LAK on r2SCAN geometries predicts that an O atom (bonded to 3 Ga; 3.81 Å from the defect) (the lower in coupling of 2 such) at interstitial H (charge +1; as a hydroxyl; nearest metals Ga at 2.3 Å, Ga at 2.4 Å, Ga at 2.5 Å, Ga at 2.7 Å and Ga at 3.1 Å) in a-Ga2O3 (remark: such values missed their lab check; a learned potential made the glass) has a ¹⁷O quadrupolar coupling constant C_Q of -3.52 MHz.